DFT results

FeTlKRbO$_{4}$ (space group I-4) was studied in PBEsol+U (remark: not the ground state), where its largest single-site spin moment (m$_{max}$) equals 3.672 μB and its mixing energy relative to K$_{2}$TlFeO$_{4}$ and Rb$_{2}$TlFeO$_{4}$ in the I-4 structure equals 9.381 meV atom⁻¹.
Within HISS, Cs2PbCrCl6 (space group I4/m) is found to have a largest single-site spin moment (m$_{max}$) of 3.598 μB.
A (010) slab of double perovskite PtNiLa$_{2}$O$_{6}$ (film 11.3 angstroms in thickness) was studied in DFT (PBEsol), where its largest single-site spin moment (m$_{max}$) equals 0.874 μB.
Mn$_{2}$MgCl$_{6}$ (space group C2/m) was studied in DFT (LDA) (remark: not the ground state), where its largest single-site spin moment (m$_{max}$) equals 4.781 μB.
Within r2SCAN+rVV10, a (110) slab of Sn$_{4}$MnTe$_{5}$ (space group I4) (film 20.7 angstroms in thickness) (remark: not the ground state) is found to have a largest single-site spin moment (m$_{max}$) of 4.579 μB.
NiAuBaF$_{6}$ (space group C2) was studied in MVS, where its largest single-site spin moment (m$_{max}$) equals 1.772 μB.
Within AM05, V$_{2}$In$_{2}$O$_{7}$ (space group C2/m) is found to have a largest single-site spin moment (m$_{max}$) of 0.957 μB.
Within r2SCAN50, Gd$_{7}$O$_{12}$ (space group R-3) is found to have a largest single-site spin moment (m$_{max}$) of 6.973 μB.